Simulation summary

We ran HSE06 on the (100) surface of W2RuSe4 in P-1 (13.1 Å film) and found that its surface energy per unit area is 0.29 J/m².

We ran LDA on the (001) face of orthorhombic NbRuP in Pnma, no. 62 (3.6 Å thick) (remark: doubtful: it includes the strain energy of another functional's geometry) and found that its surface energy per unit area is 2.91 J/m².

When the (110) surface of NbRhAu in I4mm (9.5 Å film) is calculated with r²SCAN, the surface energy per unit area is 1.62 J/m².

When the (110) face of tetragonal Mg<sub>5</sub>Au<sub>4</sub>Ge in P4/mmm, no. 123 (9.2 Å thick) is calculated with r²SCAN, the surface energy per unit area is 0.87 J/m².

When the (11-20) face of hexagonal SrPtSb in P-6m2, no. 187 (4.5 Å thick) is calculated with rev-vdW-DF2 (remark: doubtful: it includes the strain energy of another functional's geometry), the surface energy per unit area is 0.76 J/m².

When the (110) face of tetragonal Sn<sub>3</sub>AsTe<sub>2</sub> in I4/mmm, no. 139 (9.1 Å thick) is calculated with r²SCAN, the surface energy per unit area is 0.25 J/m².

We ran PET-OMat-S (machine-learned potential) on the (001) face of tetragonal BaPt<sub>4</sub>B<sub>4</sub> in I4/m, no. 87 (3.5 Å thick) and found that its surface energy per unit area is 0.92 J/m².

We ran TM on the (110) face of monoclinic ScPd<sub>6</sub>Ga<sub>2</sub> in C2/m, no. 12 (7.7 Å thick) (remark: doubtful: it includes the strain energy of another functional's geometry) and found that its surface energy per unit area is 1.76 J/m².

When the (001) face of monoclinic Pd<sub>8</sub>AuZn<sub>2</sub> in C2/m, no. 12 (11.8 Å thick) is calculated with r²SCAN, the surface energy per unit area is 1.72 J/m².

When the (110) face of tetragonal La<sub>2</sub>AsTe in P4/mmm, no. 123 (9.4 Å thick) is calculated with MACE-MPA-0 (machine-learned potential), the surface energy per unit area is 0.48 J/m².

We ran r2SCAN+SOC on the (311) surface of CuSn2 in Fm-3m (9.6 Å film) (remark: doubtful: it includes the strain energy of another functional's geometry) and found that its surface energy per unit area is 0.56 J/m².

We ran PBEsol on the (110) face of orthorhombic CrAl in Imma, no. 74 (3.7 Å thick) and found that its surface energy per unit area is 2.55 J/m².